DFT results

At the ωB97X-D3(BJ) level, gaseous Ta(NtBu)F3⁻ (doublet, anion of: (tert-butylimido)trifluorotantalum) shows a lowest Hirshfeld spin population on one F atom of 0.03 and a highest Hirshfeld spin population on one F atom of 0.04.
At the PBE0-D3(BJ)//ωB97X-D3(BJ) level, the gas-phase dissociative ionization e⁻ + CH2tBu → CH3C(CH)(CH3)2 + H⁺ + 2 e⁻ (parent molecule: neopentyl radical) (remark: not checked against measurements; a ground state's spin is unsure) shows a thermochemical threshold energy at 0 K of 18.15 eV.
According to CCSD(T)//ωB97X-D3(BJ), the gas-phase DEA reaction e⁻ + LaO → La⁻ + O (remark: not checked against measurements; an atom's spin-orbit lowering may be too small) has a thermochemical threshold energy at 0 K of 7.52 eV.
According to r2SCAN+rVV10 on rescaled r2SCAN geometries, vacancy-trapped oxygen in Mo (space group #229) (vacancies in equilibrium, under 1 bar each of H2O and H2, if no compound forms) (remark: not checked against measurements) has a log10 of the solubility in O atoms per host atom (100 °C) of -33.9, a log10 of the solubility in O atoms per host atom (400 °C) of -19.4 and a log10 of the solubility in O atoms per host atom (800 °C) of -12.4.
At the BEEF-vdW on rev-vdW-DF2 geometries level, an ordered monolayer of the thiol C10H5F17S (R-SH → RS* + H*, R = 1H,1H,2H,2H-perfluorodecyl, H* on a surface anion) on bare wurtzite ZnO(10-10) (2.39 molecules per nm², 2 per cell) (remark: this kind of calculation missed its lab check; such changes were mostly too negative) shows a change in work function on coating (the step in the vacuum level, with no band bending) of -0.19 eV.
At the HSE06-D3(BJ)//r2SCAN+rVV10 with a CCSD(T) cluster correction level, the etch step (*Si)3Si• + IF5(g) → (*Si)3SiF + IF4(g) (the dangling bond taking F from IF5) on F-terminated Si(111) with one F per top-layer Si atom (1.15 nm² cell) (remark: not checked against measurements) shows an adsorption energy before reaction (negative if bound) of -0.34 eV, a reaction energy (from the separated reactants to the separated products) of -1.60 eV, a reaction energy (from the separated reactants to the adsorbed products, before desorption) of -1.78 eV and a desorption energy of the gaseous product of 0.19 eV.
According to r2SCAN+rVV10//rev-vdW-DF2, dissociation of adsorbed SiF2I2 into adsorbed SiFI2 and an adsorbed F atom on Si-terminated MnP-type RhSi(011) (axes b < a < c) (remark: not checked against measurements) has a reaction energy (each species adsorbed separately) of -1.43 eV.
At the transition-state theory on r2SCAN+rVV10 level, the reaction O-H* + SiH2(NEt2)2 → O-SiH2(NEt2)* + HNEt2 (SiH2(NEt2)2 = bis(diethylamino)silane) on a-SiO$_2$ slab with 4.1 surface OH per nm² (1.45 nm² cell, gas at 10 Pa) (remark: this method missed its lab check on sticking probabilities; one patch of a glass that a learned potential made; the reference surface relaxed to a lower form; the slab has a lower form) shows a log10 of the net rate per site in s⁻¹, ignoring competing reactions (150 °C) of 4.0, a log10 of the net rate per site in s⁻¹, ignoring competing reactions (250 °C) of 2.7, a log10 of the net rate per site in s⁻¹, ignoring competing reactions (350 °C) of 1.6 and a log10 of the net rate per site in s⁻¹, ignoring competing reactions (450 °C) of 0.9.
According to RPBE//rev-vdW-DF2, the (210) surface of NiAl (space group Pm-3m) (outer planes as cut: Al/Ni/Al/Ni at depths of 0.0/0.6/1.3/1.9 Å) (remark: not checked against measurements) has a surface energy (at mid-range chemical potentials) of 1.67 J/m2.
According to optB88-vdW//r2SCAN+rVV10, the reaction C4H9S* + H2O → BuSH + OH* at a full inhibitor layer of butanethiol (bound by BuSH + OH* → C4H9S* + H2O; 5.6 per nm²) on OH-covered Cu$_2$O(100) (5.6 bridging OH per nm²), a model for native Cu oxide (1.43 nm² cell) (remark: r2SCAN+rVV10 missed its lab check on layers' densities and losses) has an activation barrier (from the adsorbed state) of 2.10 eV, a transition-state energy (relative to the separated reactants) of 1.94 eV and a reaction energy (from the separated reactants to the separated products) of 1.44 eV.
According to harmonic transition-state theory on optB88-vdW//rev-vdW-DF2, the reaction Ru(C6H6)(chd)* → Ru(cyclo[CCHCHCHCHCH])(chd)* + H* on Ru(0001) precovered with 3.8 NH per nm² (1.59 nm² cell, chd: 1,3-cyclohexadiene) (remark: the same calculation in rev-vdW-DF2 missed its lab check on clean surfaces' barriers; any barrier to entering the layer is left out; may be too fast, as any rise to the separated fragments isn't counted) has a log10 of the reaction probability per collision from the gas (300 °C, if the layer doesn't block it) of -0.8.
According to PBEsol ΔSCF on HSE06 geometries, a Si atom (bonded to 4 Si at 2.34 to 2.58 Å; 0.7 Å from the defect's centre; 4.5 Å into the Si from the interface) at a Si vacancy (charge -1; spin moment 1 μB; 5.1 Å into the Si from the interface) in a stack of Si$_4$O$_5$N$_2$ on (001)-oriented Si (remark: atoms' shifts narrowly missed their lab check; one small model of the interface; atoms move off their sites; the defect has rebonded away from its first site; includes a move of the unpaired electrons, which photoemission may not show; the frozen core made Si's shifts 12% too large in test molecules) has a final-state (screening) part of the Si 2p shift (relative to the same atom without the defect) of -0.33 eV.
At the PBEsol ΔSCF on r2SCAN+rVV10 geometries level, a surface Pt atom (bonded to 9 Pt, and to Cl of the adsorbate; level with the adsorbate-free surface's top heavy atom; one of 6 alike) beside the adsorbed product of the step MoO2Cl* → MoO2* + Cl* (earlier: MoO2Cl2 dissociates at its bond to Cl) on bare Pt(111) surface (coverage 0.94 per nm²) (remark: its lab check passed, but had no case like this; the program warned about the relaxation's electronic state; the product may have lower forms) shows a core-level Pt 4f7/2 binding energy (from the Fermi level, calibrated to one measured line) of 70.99 eV and a core-level Pt 4f7/2 binding-energy shift (relative to the substrate's own line) of -0.08 eV.
According to HSE06-D3(BJ)//r2SCAN+rVV10 with a ωB97M-V cluster correction, the etch step (*Ge)(*Si)SiCl2 + HCl(g) → (*Si)SiCl3 + *GeH (HCl breaking the Si-Ge back bond; once the site has reacted with 1 Cl2) on Si0.5Ge0.5(100)-(2×1), with one Cl on each dimer atom (1.22 nm² cell) (remark: not checked against measurements; includes the strain of a crowded layer; one random arrangement of the alloy; other bonds change too) has a reaction energy (from the separated reactants to the product) of 0.42 eV.
At the r2SCAN ΔSCF on r2SCAN+rVV10 geometries level, a Si atom (bonded to 3 H and N, and to 2 Cu of the surface) of intact adsorbed SiH3(NiPr2) on bare Cu(111) surface (coverage 1.14 per nm²) (remark: its lab check passed, but had no case like this; at best metastable, as a reacted form is lower) shows a core-level Si 2p3/2 binding energy (from the Fermi level, calibrated to one measured line) of 100.46 eV.
At the ωB97M-V/SMD//B3LYP-D4 level, the cleavage of the Si–Si bond in the Si cluster model Si(SiH$_3$)F$_2$-SiH$_3$ by HF in water (2 further explicit waters, etchant at 1 mol/L, associative path) (remark: this method missed its lab check) shows a Gibbs energy of the reactant complex relative to the separated reactants (25 °C) of 23.9 kJ/mol, a Gibbs energy of the first transition state relative to the separated reactants (Si-F forms and H transfer, 25 °C) of 29.8 kJ/mol, a Gibbs energy of the intermediate relative to the separated reactants (adduct, 25 °C) of 26.9 kJ/mol, a Gibbs energy of the second transition state relative to the separated reactants (Si-Si breaks and H transfer, 25 °C) of 89.2 kJ/mol and a Gibbs energy of the product complex relative to the separated reactants (25 °C) of -103.4 kJ/mol.